First-principles data

Task: estimate the r²SCAN+rVV10 result for CsBiO3 (Fd-3m).
Answer: volume 18.0 Å³/atom

Task: estimate the the study of a defect (r²SCAN+rVV10, along one configuration coordinate) result for B on C's site in 6H-SiC (P63mc).
Answer: room-temperature width of the acceptor's emission band 0.42 eV and defect's Huang-Rhys factor 3.7

Task: estimate the r2SCAN result for tetragonal PaPt$_{5}$Si (No. 123).
Answer: calculated band gap 0.00 eV

Q: What does r²SCAN, Reuss's bound at 300 K give for CaMn2P2 (P-3m1)?
A: The Reuss bulk modulus at 300 K by r2SCAN is 62.0 GPa.

Task: estimate the r²SCAN+rVV10 result for orthorhombic TaVO$_{5}$ (No. 62).
Answer: net magnetic moment 0.00 μB/atom

Q: What does r²SCAN+rVV10 give for cubic Cs$_{3}$RbTe (No. 221)?
A: The formation energy is -0.63 eV/atom.

Q: What does r2SCAN give for tetragonal W$_{17}$InAs$_{2}$ (No. 119)?
A: The volume is 16.9 Å³/atom.

Task: estimate the HSE06 result for tetragonal PbTh$_{2}$O$_{5}$ (No. 129).
Answer: calculated band gap 3.35 eV